Compound & Symmetry & System & Functional & Remark & Free-to-bound emission linewidth at room temperature (electron capture in charge state 0) [eV] \\
\hline
tetragonal ordered Sr0.5Ca0.5O & I41/amd & point defect Li_Ca & r²SCAN with HSE06 band edges & - & 0.55 \\
orthorhombic Ca2BiVO6 & Cmc21 & point defect N_O, 4a (0, 0.05, 0.32) & r²SCAN with HSE06 band edges & - & 0.68 \\
orthorhombic InAsS3 & Pnma & point defect Ge_As & r²SCAN+rVV10 with HSE06 band edges & further charges may be stable & 0.41 \\
Sr2AlNbO6 & Fm-3m & Ti on Nb's site & r²SCAN with HSE06 band edges & - & 0.62 \\